r2SCAN-D4/SMD//B3LYP-D4 gives the aqueous cleavage of the Si-O bond of SiF3-OAl(OH)3⁻ (a cluster model of a silicate of Al) by HF with H3O⁺ (associative mechanism, 3 additional explicit waters, preformed etchant complex at 1 mol/L) (remark: this method missed its lab check; includes the metal's uptake of water; the metal may hold too few waters; forms with a further bridge, which can be much lower, were left out) a relative free energy ΔG of the adduct INT3 at 25 °C with the separated reactants as reference of -44.9 kJ/mol, a G(INT4, adduct) − G(separated reactants) at 25 °C of -62.4 kJ/mol, a Gibbs energy change from the separated reactants to the fifth transition state (Si–O bond rupture) at 25 °C of -21.1 kJ/mol and a Gibbs energy ΔG of the post-reactive complex relative to the reactants at infinite separation (25 °C) of -31.6 kJ/mol.